Calculations on SrAu₂In₂ [#129] with DFT-PBEsol yield a lowest optical phonon at the zone centre (negative if imaginary) of -30.25 cm⁻¹.

With DFT-HSE06, we obtain for Rb₃TaTe₄ [#217] a formation energy of -0.90 eV/atom.

With PBEsol+DMFT, we obtain for Ir₃RuO₈ [#71] (+3% axial strain along [100] at fixed cross-section) a largest lasting moment of a d shell in the paramagnet of 0.340 μB, a largest instantaneous moment of a d shell of 1.444 μB and a mass enhancement of the quasiparticles of 1.135.

With SevenNet-l3i5 (machine-learned potential), we obtain for Co₃Ga [#221] (+2% biaxial strain parallel to (001)) a volume of 11.7 Å³/atom.

Calculations on TaCd₁₂ [#204] with MACE-MPA-0 (machine-learned potential) (remark: without LO-TO splitting) yield a highest zone-center phonon frequency of 127 cm-1.

Calculations on Mn₃Al₃SiGe₂ [#39] with DFT-HSE06 yield a volume of 12.3 Å³/atom.

Calculations on RuPtPdCu [#216] (lattice fixed to that of FePtPdCu) with SCAN+rVV10 yield a density of states within about 0.2 eV of the Fermi level of 0.754 states/eV per atom, a mean Fermi velocity of 2.745 10⁵ m/s, a spin polarisation near the Fermi level of -17.49 % and a largest spin moment on one atom of 1.916 μB.

With DFT (LDA), we obtain for AgCd₂AlTe₄ [#121] (remark: doubtful: it includes the strain energy of another functional's geometry) a formation energy of -0.32 eV/atom.

With DFT (LDA), we obtain for GaBN₂ [#156] (-1% biaxial strain parallel to (0001)) a volume of 8.3 Å³/atom.

With rev-vdW-DF2, we obtain for Ge6HfSe8 [R-3] a formation energy of -0.39 eV/atom.

Calculations on ZrSnPt₂S₈ [#12] with DFT-r2SCAN yield a formation energy of -0.74 eV/atom.

Calculations on ScGe3O6H3 [R3m] (at 3 GPa) with DFT-r2SCAN yield a computed band gap of 2.04 eV.

Calculations on LaCoZn₆ [#123] with vdW-DF-cx (remark: not the ground state; doubtful) yield a net magnetic moment of 0.08 μB/atom.

Calculations on Ge₂TeS₃ [#5] (-0.5% axial strain in the [010] direction) with PET-OMat-S+D3(BJ) (machine-learned potential) yield a volume of 25.7 Å³/atom.

With PET-OMAD-S (machine-learned potential), we obtain for Pb5CdSeTe5 [P3m1] (-2.4% biaxial strain in the (0001) plane, other dimensions held) an energy relative to the unstrained cell of 10.93 meV/atom and a mean in-plane stress, positive in tension of -2.481 GPa.

With SevenNet-l3i5 (machine-learned potential), we obtain for NpZn₃ [#221] (remark: not the ground state) a volume of 19.3 Å³/atom.

With rev-vdW-DF2, we obtain for SbAlCl₆ [#12] (+0.5% biaxial strain parallel to (010)) an energy relative to the unstrained cell of -0.018 meV/atom and a mean in-plane stress, positive in tension of 0.050 GPa.

Calculations on La₄AgS₇ [#12] (+1.2% biaxial strain parallel to (010)) with DFT-r2SCAN yield a volume of 25.6 Å³/atom.

Calculations on Nb₄RhCu [#65] with DFT (LDA) yield a density of states within about 0.2 eV of the Fermi level of 0.982 states/eV per atom.

With PET-OMAD-S (machine-learned potential), we obtain for HgCN₂ [#166] (remark: without LO-TO splitting) a highest zone-center phonon frequency of 1969 cm-1.

With DFT-HSE06, we obtain for Mg2Zn2TeS3 [Cm] a density of 3.567 g/cm³, a mean distance to the nearest neighbour of 2.411 Å, a lattice constant a of 13.39 Å, a lattice constant b of 4.060 Å, a lattice constant c of 7.017 Å and a β of the conventional cell of 100.2 °.

Calculations on CuAgZnBr4 [P1] (P1 order with 67% unlike pairs) with GFN1-xTB (tight binding) yield a shear modulus (Hill average) of 6.11 GPa, a Young's modulus (Hill average) of 16.55 GPa, a highest zone-centre vibration of the computed cell of 215.1 cm⁻¹, an energy relative to the P222 order of 12.13 meV/atom, a Poisson's ratio (Hill average) of 0.354 and a longitudinal speed of sound in a polycrystal of 2.446 km/s.

Calculations on In₄Ga₂Se₅S [#156] with PET-MAD-S 1.6+D3(BJ) (machine-learned potential) yield a volume of 27.1 Å³/atom.

Calculations on Zr₂NbS₃Te₃ [#156] with SOGGA yield a density of states within about 0.2 eV of the Fermi level of 0.582 states/eV per atom.

With DFT-r2SCAN, we obtain for Pb₃Ge₂SSe₄ [#160] (lattice fixed to that of Pb₃Sn₂SSe₄) a mean distance to the nearest neighbour of 2.869 Å and a mean distance from the Ge site to its 6 nearest neighbours of 2.939 Å.

With r2SCAN+rVV10, we obtain for Sn₂WMoSe₈ [#156] a density of 6.877 g/cm³, a mean distance to the nearest neighbour of 2.637 Å, a lattice constant a of 3.530 Å, a lattice constant c of 25.71 Å and a mean distance from the Se site to its 3 nearest neighbours of 2.637 Å.

Calculations on Ti₂MoCoIr₂Si₃ [#38] with DFT (LDA) (remark: doubtful: it includes the strain energy of another functional's geometry) yield a formation energy of -0.81 eV/atom.

With DFT-r2SCAN, we obtain for Nb₃CrC₃ [#160] ((0001) biaxial strain, ε∥ = +1.5%, ε⊥ = 0) a density of states within about 0.2 eV of the Fermi level of 0.310 states/eV per atom, an energy relative to the unstrained cell of 10.63 meV/atom and a mean in-plane stress, positive in tension of 9.621 GPa.

With DFT-HSE06, we obtain for TaMoN₂ [#187] a formation energy of -0.71 eV/atom.

Calculations on C₃H₅N₅ [#14] with PET-OMat-S+D3(BJ) (machine-learned potential) (remark: without LO-TO splitting) yield a highest zone-center phonon frequency of 3087 cm-1.

Calculations on NiAl₂S₄ [#12] with HISS yield a volume of 16.6 Å³/atom.

Calculations on NbWCu₂Al₄ [#5] with DFT-HSE06 yield a volume of 14.7 Å³/atom.